DFT results

compound, symmetry, method, result, lab value
Na2ZnSiSe4, I-4, r2SCAN+rVV10, calculated density 3.78 g/cm³; E_hull (compound itself excluded from the hull) 24 meV per atom; E_coh 3.38 eV atom⁻¹, -
Na3Sm2(BO3)3, Amm2, DFT (r2SCAN), calculated density 4.61 g/cm³; E_hull (compound itself excluded from the hull) -4 meV per atom, -
BeGeN2, Pna21, r2SCAN+rVV10, calculated density 4.98 g/cm³; E_hull (compound itself excluded from the hull) -171 meV per atom; E_coh 5.21 eV atom⁻¹, -
ZrNi3B2, P6/mmm, DFT (r2SCAN), calculated density 7.63 g/cm³; E_coh 5.81 eV atom⁻¹; DOS at E_F 0.659 per eV per atom, -
Zr2CuP2, P63/mmc, DFT (PBEsol), calculated density 6.38 g/cm³; DOS at E_F 0.44 per eV per atom, -
BaMg3Al2, P6/mmm, DFT (PBEsol), calculated density 2.85 g/cm³; DOS at E_F 0.55 per eV per atom, -
Ir3Sn7, Im-3m, r2SCAN+rVV10, calculated density 11.28 g/cm³; E_hull (compound itself excluded from the hull) 6 meV per atom; E_coh 4.99 eV atom⁻¹; DOS at E_F 0.07 per eV per atom, -
KCa3N, P63/mmc, r2SCAN+rVV10, calculated density 1.57 g/cm³; E_hull (compound itself excluded from the hull) 166 meV per atom; E_coh 2.87 eV atom⁻¹; DOS at E_F 0.56 per eV per atom, -
Na2SO4, I-42m, DFT (r2SCAN), calculated density 2.12 g/cm³; E_coh 4.28 eV atom⁻¹, "Na2SO4 (Fddd): cohesive energy 2877.2 kJ/mol (enthalpy of atomisation at 298.15 K); Na2SO4 (thenardite, Fddd): density 2.698 g/cm³"
Ac2RuZn, Amm2, DFT (PBEsol), calculated density 9.65 g/cm³; DOS at E_F 1.00 per eV per atom, -
KNi3In5, P6/mmm, DFT (r2SCAN), calculated density 6.05 g/cm³; E_hull (compound itself excluded from the hull) 37 meV per atom; E_coh 3.18 eV atom⁻¹; DOS at E_F 0.32 per eV per atom, -
LaAlSnS4, P21, DFT (r2SCAN), calculated density 3.73 g/cm³; E_hull (compound itself excluded from the hull) 47 meV per atom; E_coh 4.70 eV atom⁻¹, -
La2RhBi4, P-4m2, r2SCAN+rVV10, calculated density 9.59 g/cm³; E_hull (compound itself excluded from the hull) 80 meV per atom; E_coh 4.26 eV atom⁻¹; DOS at E_F 0.82 per eV per atom, -
MgPt2Be, P4/mmm, DFT (r2SCAN), calculated density 13.13 g/cm³; E_hull (compound itself excluded from the hull) 12 meV per atom; E_coh 5.06 eV atom⁻¹; DOS at E_F 0.21 per eV per atom, -
Rb5BrF4, R-3m, DFT (r2SCAN), calculated density 3.82 g/cm³; E_hull (compound itself excluded from the hull) 35 meV per atom; E_coh 3.52 eV atom⁻¹, -
LaYSc, R3m, DFT (r2SCAN), calculated density 4.82 g/cm³; E_hull (compound itself excluded from the hull) 70 meV per atom; DOS at E_F 1.27 per eV per atom, -